titanium zirconium carbide TiZr2C2 (No. 71), on the lattice of HfZr2C2 | HSE06 | Debye temperature from elastic constants 546.2 K
P4SO6 (P21/c), at 3 GPa | PET-OMat-S+D3(BJ) (machine-learned potential) | lowest optical phonon frequency at Γ (imaginary shown as negative) 51.65 cm-1
Ta3WAs4 (Cm) | LDA (remark: doubtful: it includes the strain energy of another functional's geometry) | relative energy E_rel (reference: Cc ordering) 0.685 meV atom⁻¹
intermetallic Fe3Zn (No. 139) | MACE-MPA-0 (machine-learned potential) (remark: doubtful: it relaxed to a cell whose proportions differ from the given one's by over 8%) | Hill-averaged shear modulus GH 42.77 GPa | Hill-averaged Young's modulus 116.6 GPa | total energy with respect to the Fm-3m structure -1.54 meV atom⁻¹ | Poisson's ratio (Voigt–Reuss–Hill average) 0.363
MnAgCuCa2O2S2 (No. 119) | PBEsol+SOC | calculated energy band gap 0.00 eV
PbClI (No. 62) | LDA (remark: doubtful) | directional harmonic mean hole mass ⟨1/mh*⟩⁻¹ 1.633 m0
lead tin magnesium telluride Pb3SnMgTe5 (No. 160) | LDA | calculated energy band gap 0.50 eV
strontium lithium phosphide SrLiP (No. 194) | PBEsol | Hill-averaged shear modulus GH 39.28 GPa | Hill-averaged Young's modulus 92.54 GPa | elastic stiffness constant C11 109.8 GPa | elastic stiffness constant C12 21.07 GPa | elastic stiffness constant C13 25.49 GPa
ruthenium telluride Ru2Te3 (No. 148) | PBEsol | lowest optical phonon frequency at Γ (imaginary shown as negative) 47.81 cm-1
Ge2AlTaO6 (No. 148) | LDA (remark: doubtful: it includes the strain energy of another functional's geometry) | formation energy per atom -2.48 eV/atom
Zr6Ge2N (P-31m), +1% biaxial strain in the (11-20) plane | HSE06 | calculated energy band gap 0.00 eV
intermetallic Nb4Zn3 (No. 191), on the lattice of Nb4Al3 | HSE06 (remark: doubtful) | density of states N(E) averaged over approximately EF ± 0.2 eV 0.349 states/eV per atom